Simulation summary

When Ca2Pt3InAl4 (P-4m2) is calculated with PET-OMat-S (machine-learned potential), the G_Hill is 23.59 GPa, the Young's modulus E in the Hill approximation is 65.00 GPa, the second-order elastic constant C11 is 107.6 GPa, the second-order elastic constant C12 is 72.09 GPa, the second-order elastic constant C13 is 77.54 GPa and the second-order elastic constant C33 is 137.8 GPa.

When hexagonal Ga3Ba2Si (P-6m2) is calculated with r²SCAN, the unit-cell parameter a is 4.323 Å and the lattice parameter c is 10.32 Å.